First-principles data

DFT-LDA run on Ta2CB (P-3m1), on the lattice of Ta2CN finished: density of electronic states g(E) within roughly 0.2 eV on either side of the Fermi level = 0.752 states/eV per atom
HSE run on orthorhombic NbW2CN2 (Amm2, no. 38) finished: density of electronic states g(E) within roughly 0.2 eV on either side of the Fermi level = 0.316 states/eV per atom
rMS-RPBEl run on cubic Ba3BiO (Pm-3m, no. 221) finished: density of electronic states g(E) within roughly 0.2 eV on either side of the Fermi level = 0.542 states/eV per atom
LAK run on tetragonal V4MoAl (P4/mmm, no. 123), at 4 GPa finished: density of electronic states g(E) within roughly 0.2 eV on either side of the Fermi level = 0.756 states/eV per atom
r²SCAN run on trigonal W3TiN4 (P3m1, no. 156) finished: density of electronic states g(E) within roughly 0.2 eV on either side of the Fermi level = 0.462 states/eV per atom
GGA-PBEsol run on Ni2CuAl4 (I4/mmm), on the lattice of Ni2CuZn4 finished: density of electronic states g(E) within roughly 0.2 eV on either side of the Fermi level = 0.342 states/eV per atom, highest spin magnetic moment among all atomic sites = 0.000 Bohr magnetons
r²SCAN run on rhombohedral Lu2BiTe (R-3m, no. 166) finished: density of electronic states g(E) within roughly 0.2 eV on either side of the Fermi level = 0.392 states/eV per atom, average Fermi velocity = 6.697 10⁵ m/s
r²SCAN+SOC run on rhombohedral Sr2OsGa (R3m, no. 160) finished: density of electronic states g(E) within roughly 0.2 eV on either side of the Fermi level = 0.717 states/eV per atom
GGA-PBEsol run on tetragonal ordered Ta0.5Nb0.5Ru3 (P4/mmm, no. 123) finished: density of electronic states g(E) within roughly 0.2 eV on either side of the Fermi level = 1.135 states/eV per atom, Hill-averaged shear modulus G_H = 142.8 GPa, Young's modulus (Voigt–Reuss–Hill average) = 369.7 GPa, second-order elastic constant C11 = 425.7 GPa, second-order elastic constant C12 = 237.3 GPa, second-order elastic constant C13 = 237.6 GPa
r²SCAN run on rhombohedral Sc2ZnAl3 (R-3m, no. 166), +1.5% biaxial strain in the (0001) plane finished: density of electronic states g(E) within roughly 0.2 eV on either side of the Fermi level = 0.670 states/eV per atom, elastic strain energy = 5.385 meV/atom, mean in-plane normal stress in the tension-positive convention = 3.132 GPa
r²SCAN+SOC run on Ti3W2Al (P4/mmm) finished: density of electronic states g(E) within roughly 0.2 eV on either side of the Fermi level = 0.906 states/eV per atom
LDA+SOC run on tetragonal ZrRuAu2 (P4/mmm, no. 123) finished: density of electronic states g(E) within roughly 0.2 eV on either side of the Fermi level = 0.179 states/eV per atom, average Fermi velocity = 3.835 10⁵ m/s
GGA-PBEsol run on tetragonal Ta3In (P4/mmm, no. 123), -2.4% biaxial strain in the (100) plane finished: density of electronic states g(E) within roughly 0.2 eV on either side of the Fermi level = 0.600 states/eV per atom, average Fermi velocity = 3.529 10⁵ m/s, elastic strain energy = 14.39 meV/atom, mean in-plane normal stress in the tension-positive convention = -5.075 GPa
MS1 run on tetragonal TaSb2N3 (P4/mmm, no. 123) finished: density of electronic states g(E) within roughly 0.2 eV on either side of the Fermi level = 0.428 states/eV per atom
BEEF-vdW run on monoclinic In4Se3S2 (C2/m, no. 12) finished: density of electronic states g(E) within roughly 0.2 eV on either side of the Fermi level = 0.275 states/eV per atom
r²SCAN run on tetragonal V2Tl (I4/mmm, no. 139) finished: density of electronic states g(E) within roughly 0.2 eV on either side of the Fermi level = 0.636 states/eV per atom, average Fermi velocity = 3.867 10⁵ m/s
r²SCAN run on tetragonal LaNi2As2 (I4/mmm, no. 139), -1.5% biaxial strain in the (001) plane finished: density of electronic states g(E) within roughly 0.2 eV on either side of the Fermi level = 0.553 states/eV per atom, elastic strain energy = 1.976 meV/atom, mean in-plane normal stress in the tension-positive convention = -1.492 GPa
GGA-PBEsol run on B2 CoGa (Pm-3m), +6.75% shear strain between [001] and [110] finished: density of electronic states g(E) within roughly 0.2 eV on either side of the Fermi level = 0.698 states/eV per atom, average Fermi velocity = 2.651 10⁵ m/s, elastic strain energy = 20.60 meV/atom, shear stress σ_s = 8.486 GPa
OFR2 run on Hf3ON (R3m), on the lattice of Hf3CN finished: density of electronic states g(E) within roughly 0.2 eV on either side of the Fermi level = 0.379 states/eV per atom
DFT-LDA run on tetragonal Ti2Ge (I4/mcm, no. 140), on the lattice of Hf2Ge finished: density of electronic states g(E) within roughly 0.2 eV on either side of the Fermi level = 0.667 states/eV per atom
r²SCAN+D3(BJ)-ATM run on trigonal YHf2N3 (P-3m1, no. 164), -2% uniaxial strain along [0001] finished: density of electronic states g(E) within roughly 0.2 eV on either side of the Fermi level = 0.239 states/eV per atom, elastic strain energy = 5.982 meV/atom, uniaxial stress σ (positive in tension) = -7.773 GPa
HISS run on BaPt2As (I-42d), -2% uniaxial strain along [110] (remark: doubtful) finished: density of electronic states g(E) within roughly 0.2 eV on either side of the Fermi level = 0.184 states/eV per atom
BLYP run on cubic CaZn (Pm-3m, no. 221) finished: density of electronic states g(E) within roughly 0.2 eV on either side of the Fermi level = 0.678 states/eV per atom, average Fermi velocity = 6.163 10⁵ m/s, orientationally averaged unscreened plasma frequency = 5.787 eV, bulk resistivity × MFP, directional mean = 11.08 10⁻¹⁶ Ω m²
OFR2 run on Zn7Sb (P-6m2) (remark: doubtful) finished: density of electronic states g(E) within roughly 0.2 eV on either side of the Fermi level = 0.388 states/eV per atom
HSE run on cubic FeGaPb (F-43m, no. 216) (remark: not the ground state) finished: density of electronic states g(E) within roughly 0.2 eV on either side of the Fermi level = 0.558 states/eV per atom, spin polarization near the Fermi level = -41.03 %, highest spin magnetic moment among all atomic sites = 2.923 Bohr magnetons
LDA (VWN) run on hexagonal InBiO2 (P63/mmc, no. 194), -2.4% biaxial strain in the (11-20) plane finished: density of electronic states g(E) within roughly 0.2 eV on either side of the Fermi level = 0.148 states/eV per atom
GGA-PBEsol run on tetragonal YFe2Ga2C (P4/mmm, no. 123) finished: density of electronic states g(E) within roughly 0.2 eV on either side of the Fermi level = 0.612 states/eV per atom
r²SCAN run on tetragonal MgTi2Mo (P4/mmm, no. 123) finished: density of electronic states g(E) within roughly 0.2 eV on either side of the Fermi level = 0.962 states/eV per atom, average Fermi velocity = 2.663 10⁵ m/s, orientationally averaged unscreened plasma frequency = 3.433 eV, basal-plane Drude plasma energy ħω_p = 3.595 eV, bulk resistivity × MFP, directional mean = 14.10 10⁻¹⁶ Ω m², in-plane ρλ product = 12.69 10⁻¹⁶ Ω m²
HLE17 run on Nb2W3Mo4 (P-3m1), -1% biaxial strain in the (0001) plane finished: density of electronic states g(E) within roughly 0.2 eV on either side of the Fermi level = 0.542 states/eV per atom
r²SCAN-L run on cubic Ca3Zn (Pm-3m, no. 221) finished: density of electronic states g(E) within roughly 0.2 eV on either side of the Fermi level = 1.171 states/eV per atom
r²SCAN+D3(BJ)-ATM run on cubic Ba4Cu (Pm-3m, no. 221) finished: density of electronic states g(E) within roughly 0.2 eV on either side of the Fermi level = 0.983 states/eV per atom
r²SCAN run on rhombohedral manganese (R-3m, no. 166) finished: density of electronic states g(E) within roughly 0.2 eV on either side of the Fermi level = 1.297 states/eV per atom, average Fermi velocity = 2.956 10⁵ m/s